First-principles data

1. Si-terminated Mo$_3$Si(110) with one Mo atom 2.4 Å below the surface replaced by Ru: r²SCAN+rVV10 on rescaled rev-vdW-DF2 geometries (remark: the same calculation in rev-vdW-DF2 missed its lab check on pure metals) E$_f$(Ru_Mo) with respect to solid Ru and Mo 0.32 eV, impurity segregation energy, E(this site) − E(same site type 4.1 Å deep) -0.15 eV
2. Al-doped Nb(110) (one substitutional Al in the topmost layer): RPBE on rescaled rev-vdW-DF2 geometries (remark: the same calculation in rev-vdW-DF2 missed its lab check on pure metals) E$_f$(Al_Nb) with respect to solid Al and Nb -0.94 eV, impurity segregation energy, E(this site) − E(same site type 4.6 Å deep) -0.25 eV
3. Hf substituting for one Al atom at a depth of 2.8 Å in Al-terminated RuAl(100): rev-vdW-DF2 (remark: this method missed its lab check on pure metals) E$_f$(Hf_Al) with respect to solid Hf and Al -0.33 eV, impurity segregation energy, E(this site) − E(same site type 5.8 Å deep) 0.12 eV
4. S in place of one Mo atom 4.6 Å below the Mo(100) surface: BEEF-vdW on rescaled rev-vdW-DF2 geometries (remark: the same calculation in rev-vdW-DF2 missed its lab check on pure metals) energy to replace one molybdenum atom with sulfur, using gaseous H$_2$S minus H$_2$ as the source and solid molybdenum as the sink 1.84 eV
5. substitutional Si on the Ta site 0.6 Å below the N-terminated ε-TaN(10-11) surface: rev-vdW-DF2 (remark: this method missed its lab check on pure metals) E$_f$(Si_Ta) with respect to solid Si and Ta 1.34 eV
6. Ti at an Ta site in a-TaC, mean over sites: PBEsol on r²SCAN geometries (remark: not checked against measurements; a learned potential made the glass) substitutional formation energy referenced to bulk Ti and bulk Ta -0.45 eV
7. Si-terminated IrSi(011) with one Ir atom 3.5 Å below the surface replaced by Sb, axes b < a < c: r²SCAN+rVV10 on rescaled rev-vdW-DF2 geometries (remark: the same calculation in rev-vdW-DF2 missed its lab check on pure metals; a whole plane shifted sideways, so it may depend on the slab's size; metastable, as a structure with a displaced host atom lies lower) substitutional incorporation energy (Sb source: gaseous SbH$_3$ minus 3/2 H$_2$, Ir sink: crystalline Ir) 1.45 eV
8. single boron atom substituted into the titanium lattice 2.2 Å beneath the (0001) face: rev-vdW-DF2 (remark: this method missed its lab check on pure metals; magnetic, but relaxed without spin) substitutional incorporation energy (B source: gaseous BH$_3$ minus 3/2 H$_2$, Ti sink: crystalline Ti) -0.99 eV, impurity segregation energy, E(this site) − E(same site type 4.5 Å deep) -0.24 eV